r2SCAN gives the (0001) face of LaSiI in No. 164 a work function of 4.44 eV.

r2SCAN gives the (21-30) face of FeZn3 in No. 194 a work function of 4.40 eV.

r2SCAN gives the (213) surface of Zr6ReOs2 in I4/mcm a work function of 3.92 eV.

r2SCAN predicts that the (10-17) face of Gd2Ir3Zn in No. 166 has a work function of 3.48 eV.

r2SCAN gives the (211) face of Hf6InSb in No. 200 a work function of 3.73 eV.

r2SCAN gives the (01-15) face of Sc3AsSe2 in No. 166 a work function of 2.66 eV.

PBEsol gives the (110) surface of RhPdAl2 in Fm-3m a work function of 4.87 eV.

r2SCAN predicts that the (01-11) face of In2S in No. 164 has a work function of 3.56 eV.

r2SCAN+rVV10 gives the (103) face of Sn2SbAs3 in No. 139 a work function of 4.63 eV.

PBEsol predicts that the (211) surface of Ni3ZnAlGe5 in Immm (no spin) has a work function of 4.48 eV.

r2SCAN gives the (102) surface of MgAl3 in P4/mmm a work function of 3.92 eV.

PBEsol gives the (11-20) face of Nb4BAs3 in No. 194 a work function of 4.14 eV.

r2SCAN gives the (10-11) surface of C40 NbSi2 in P6222 a work function of 4.68 eV. Experiment gives NbSi2 (P6222) a work function of 4.34 eV.

r2SCAN predicts that the (331) surface of NiSi2 in Fm-3m (no spin) has a work function of 4.80 eV. In the lab, NiSi2 (Fm-3m) shows a work function of 5.03 eV.

r2SCAN gives the (0001) face of Co2PtAl3 in No. 164 a work function of 4.84 eV.

PBEsol predicts that the (20-1) surface of La2Nb12W3O37 in C2/m has a work function of 3.14 eV.

r2SCAN predicts that the (001) surface of CuB3SeS3 in C2/m has a work function of 4.84 eV.

r2SCAN gives the (001) face of Rb2GeH2 in No. 2 a work function of 2.30 eV.

r2SCAN predicts that the (10-11) face of BaCu2 in No. 191 has a work function of 2.60 eV.

r2SCAN predicts that the (11-20) face of PtBe4Al in No. 186 has a work function of 4.29 eV.

r2SCAN gives the (3-1-24) surface of Y6Sc7Te8Se6 in R-3 a work function of 2.87 eV.

r2SCAN predicts that the (110) face of Mg2ZnGa in No. 140 has a work function of 4.10 eV.

r2SCAN predicts that the (112) surface of ZrNi2B2C in I4/mmm (no spin) has a work function of 4.51 eV.

r2SCAN predicts that the (311) face of Co2MnSn in No. 225 has a work function of 4.24 eV.

r2SCAN gives the (11-22) surface of Sc2SiBSe in P-6m2 a work function of 3.53 eV.

r2SCAN+rVV10 gives the (001) surface of LaSnS in P4/nmm a work function of 4.37 eV.

r2SCAN predicts that the (10-12) face of ScAs in No. 194 has a work function of 4.04 eV.

r2SCAN predicts that the (0001) face of TlTiS2 in No. 194 has a work function of 2.71 eV.

PBEsol predicts that the (211) surface of C15 ZrCr2 in Fd-3m (no spin) has a work function of 3.77 eV.

r2SCAN gives the (0001) face of Ho6ReO12 in No. 148 a work function of 3.87 eV.

r2SCAN gives the (118) face of V2Mo3H in No. 119 a work function of 3.89 eV.

r2SCAN+rVV10 predicts that the (100) face of TiWO4 in No. 12 has a work function of 4.89 eV.